Simulation summary

scission of surface-bound CH2CH2C(O)CHCCCH into surface-bound CH2CH2CO and CHCCCH on Ir(100) | rev-vdW-DF2 (remark: this method missed its lab check; close to its periodic image, so may depend on the cell's size; the barrier may be too low, as DFT didn't follow the whole path) | energy barrier for the surface reaction from the adsorbed initial state: 0.72 eV
reaction Ru(CH3)Cp(CO)2* → RuCp(CO)2* + CH3* on Ru(0001) precovered with 6.3 CH3 per nm², slab cell with a surface area of 1.59 nm² | optB88-vdW//rev-vdW-DF2 (remark: the same calculation in rev-vdW-DF2 missed its lab check on clean surfaces' barriers; the layer rearranges into a higher form than its reference, and a lower one may exist; the search may have missed a lower arrangement of the layer) | energy barrier for the surface reaction from the adsorbed initial state: 0.87 eV | ΔΔE_TS (covered − clean, each vs. gas phase): 1.69 eV
reaction MoH2Cp2* → MoHCp2* + H* on Mo(110) precovered with 10.3 CO per nm², slab cell with a surface area of 1.75 nm² | r²SCAN+rVV10//rev-vdW-DF2 (remark: the same calculation in rev-vdW-DF2 missed its lab check on clean surfaces' barriers; an adsorbate's ring lies on the surface, and has nearly left its metal; an adsorbed state may be short-lived) | energy barrier for the surface reaction from the adsorbed initial state: 0.96 eV
dissociation of adsorbed Al(CH3CH(CH2)CH3)2(Cp) into Al(CH3CH(CH2)CH3)(Cp) and CH3CH(CH2)CH3, both adsorbed, on Al-terminated Ni2Al3(10-11) | RPBE//rev-vdW-DF2 (remark: an adsorbate's ring lies on the surface, and has nearly left its metal) | energy barrier for the surface reaction from the adsorbed initial state: 0.42 eV
reaction Al(N(CH3)2)3* → Al(N(CH3)2)2* + N(CH3)2* on Al/Ni-terminated NiAl(110) precovered with 3.0 (EtCp) per nm², slab cell with a surface area of 1.64 nm² | RPBE//rev-vdW-DF2 (remark: it may split as it lands; the layer rearranges into a higher form than its reference, and a lower one may exist; the reactant is unbound in this method, so this means little) | energy barrier for the surface reaction from the adsorbed initial state: 3.63 eV
the reaction Rh(acac)3* → Rh(CH3C(O)CHC(CH2)O)(acac)2* + H* on Rh(211) precovered with 5.6 NH per nm², 1.78 nm² cell, acac: acetylacetonate | optB88-vdW//rev-vdW-DF2 (remark: the same calculation in rev-vdW-DF2 missed its lab check on clean surfaces' barriers) | energy barrier for the surface reaction from the adsorbed initial state: 0.74 eV
dissociation of adsorbed CHCCCH into adsorbed CHCCC and H on the Al/Ru-terminated RuAl(110) surface | optB88-vdW//rev-vdW-DF2 (remark: the same calculation in rev-vdW-DF2 missed its lab check) | energy barrier for the surface reaction from the adsorbed initial state: 0.93 eV | transition-state energy referenced to the vapor-phase reactant: -2.90 eV
CF2C(O)CHC(CF)O* → CC(O)CHC(CF2)O* + F* step on the (101) face of Al/Cu-terminated θ-CuAl2 | optB88-vdW//rev-vdW-DF2 (remark: the same calculation in rev-vdW-DF2 missed its lab check) | energy barrier for the surface reaction from the adsorbed initial state: 0.12 eV